1. Zn15Sn8GeO32 [C2/m]: r²SCANh magnetic moment 0.0 μB/atom
2. Rb<sub>2</sub>BaAu<sub>4</sub> [I-42d]: r2SCAN magnetic moment 0.0 μB/atom